Computed values

ScTa₂Ga₄ (space group I4/mmm, #139); HSE; second-order elastic constant C33: 292.3 GPa; second-order elastic constant C44: 73.27 GPa; ν_VRH: 0.248; polycrystalline P-wave velocity: 5.120 km/s; v_t (polycrystal): 2.965 km/s; Debye temperature derived from elastic moduli: 379.3 K
Al₄CN₂O (space group I4̄2m, #121); GGA-PBEsol; second-order elastic constant C33: 276.2 GPa; second-order elastic constant C44: 148.1 GPa; ν_VRH: 0.268; polycrystalline P-wave velocity: 9.976 km/s; v_t (polycrystal): 5.619 km/s; Debye temperature derived from elastic moduli: 840.7 K
LaB₆ (space group Pm3̄m, #221); r²SCAN; second-order elastic constant C33: 491.8 GPa; second-order elastic constant C44: 100.0 GPa; ν_VRH: 0.190; polycrystalline P-wave velocity: 8.824 km/s; v_t (polycrystal): 5.461 km/s; Debye temperature derived from elastic moduli: 825.9 K [lab value: C44 84 GPa (single crystal, 200 K, ultrasonic), Poisson's ratio 0.2, Debye temperature 491 K (single crystal, overall value for both sublattices, single-crystal X-ray diffraction)]
Na₂CuCl₃ (space group I4/mmm, #139); GGA-PBEsol; second-order elastic constant C33: 75.51 GPa; second-order elastic constant C44: 13.76 GPa; ν_VRH: 0.299; polycrystalline P-wave velocity: 4.152 km/s; v_t (polycrystal): 2.223 km/s; Debye temperature derived from elastic moduli: 274.2 K
Rb₂CaBr₂I₂ (space group I4/mmm, #139), using the Rb₂CaCl₂I₂ cell parameters; r²SCAN; second-order elastic constant C33: 35.51 GPa; second-order elastic constant C44: 2.95 GPa; ν_VRH: 0.337
LaIr₂Ga₂ (space group I4/mmm, #139); r²SCAN; second-order elastic constant C33: 183.1 GPa; second-order elastic constant C44: 57.49 GPa; ν_VRH: 0.298; polycrystalline P-wave velocity: 4.205 km/s; v_t (polycrystal): 2.257 km/s; Debye temperature derived from elastic moduli: 282.0 K
HfFePtSi₂ (space group I4̄m2, #119); r²SCAN; second-order elastic constant C33: 385.1 GPa; second-order elastic constant C44: 94.41 GPa; ν_VRH: 0.288; polycrystalline P-wave velocity: 5.578 km/s; v_t (polycrystal): 3.041 km/s; Debye temperature derived from elastic moduli: 414.3 K
MoPt₇ (space group P6̄m2, #187); GGA-PBEsol; second-order elastic constant C33: 420.1 GPa; second-order elastic constant C44: 52.30 GPa; ν_VRH: 0.375; polycrystalline P-wave velocity: 4.441 km/s; v_t (polycrystal): 1.987 km/s; Debye temperature derived from elastic moduli: 270.3 K
TaNbO (space group P4mm); rVV10; second-order elastic constant C33: 344.4 GPa; second-order elastic constant C44: 56.69 GPa; ν_VRH: 0.363
Sc₂AlCo₃ (space group R3̄m, #166), using the Sc₂FeCo₃ cell parameters; GGA-PBEsol; second-order elastic constant C33: 258.2 GPa; second-order elastic constant C44: 47.77 GPa; ν_VRH: 0.341; polycrystalline P-wave velocity: 6.556 km/s; v_t (polycrystal): 3.217 km/s; Debye temperature derived from elastic moduli: 456.0 K
CSe2 (space group P42/mnm); rVV10; second-order elastic constant C33: 10.90 GPa; second-order elastic constant C44: 3.19 GPa; ν_VRH: 0.380
Ag₂Ir₅ (space group I4/mmm, #139); GGA-PBEsol; second-order elastic constant C33: 337.3 GPa; second-order elastic constant C44: 116.7 GPa; ν_VRH: 0.288; polycrystalline P-wave velocity: 4.759 km/s; v_t (polycrystal): 2.598 km/s; Debye temperature derived from elastic moduli: 351.8 K